DFT results

Within Stillinger-Weber (force field), Hg$_{4}$ZnS$_{4}$Se (space group R3m, no. 160) is found to have a G$_{H}$ of 25.95 GPa, a VRH Young's modulus of 69.26 GPa, a second-order elastic constant C$_{11}$ of 108.0 GPa, a second-order elastic constant C$_{12}$ of 52.63 GPa, a second-order elastic constant C$_{13}$ of 48.93 GPa and a second-order elastic constant C$_{33}$ of 111.5 GPa.
Within HSE06, CsKRb$_{2}$Br$_{4}$F$_{4}$ (space group Amm2, no. 38) (remark: doubtful: it includes the strain energy of another functional's geometry) is found to have an energy of mixing ΔE$_{mix}$ (reference states: CsRbBr$_{2}$F$_{2}$ and KRbBr$_{2}$F$_{2}$, both in space group I4mm) of 6.936 meV/atom.
Within PBEsol, SrGaInS$_{4}$ (space group P4/nbm, no. 125) is found to have an E$_{form}$ of -1.1 eV per atom.
Within PET-MAD-S 1.6 (machine-learned potential), Sc$_{2}$HfIr$_{2}$ (space group P-3m1, no. 164) is found to have a bulk elastic modulus of 128 GPa.
Within EAM (force field), CoPdNi$_{4}$ (space group P3m1, no. 156) is found to have a minimum optical phonon frequency ω$_{min}$ at the Γ point (imaginary modes negative) of 57.77 cm⁻¹.
LaAg$_{3}$Si (space group I4mm, no. 107) was studied in PBEsol, where its ρ × λ (directional average) equals 15.14 10⁻¹⁶ Ω m², its resistivity–mean free path product in the basal plane equals 16.39 10⁻¹⁶ Ω m², its ρ$_{0}$ × λ (∥ c) equals 13.13 10⁻¹⁶ Ω m², its polycrystalline Poisson's ratio ν (Hill average) equals 0.395, its speed of sound (longitudinal, polycrystalline) equals 3.895 km s⁻¹ and its transverse elastic wave velocity in the polycrystal equals 1.622 km s⁻¹.
Within r2SCAN, Sr3TiAl2O9 (space group P-3m1) (+0.5% biaxial strain in the (0001) plane) is found to have a unit cell dimension a of 5.446 Å, a length of lattice vector c of 6.627 Å, a D$_{calc}$ of 4.962 g/cc, a mean nearest-neighbour (NN) spacing of 2.068 Å, a distance from aluminum to the closest atom in its first coordination shell of 1.903 Å and a largest Al–ligand distance in the first coordination shell of 1.909 Å.
Within r2SCAN, TiPtSi (space group F-43m) is found to have an E$_{form}$ of -1.1 eV per atom.
Ag$_{2}$ZnIn$_{2}$Se$_{4}$S (space group Cm, no. 8) was studied in r2SCAN, where its bulk elastic modulus equals 54 GPa.
AsPTe3 (space group Cm) was studied in HSE06+D3(BJ) (remark: doubtful), where its hole effective mass m$_{h}$* harmonically averaged over directions equals 0.122 m0.
Sr$_{4}$ZnTl (space group P4/mmm, no. 123) was studied in LDA (remark: doubtful: it includes the strain energy of another functional's geometry), where its E$_{form}$ equals -0.2 eV per atom.
TiRuNiAl (space group P4mm) was studied in MACE-MPA-0 (machine-learned potential), where its bulk elastic modulus equals 183 GPa.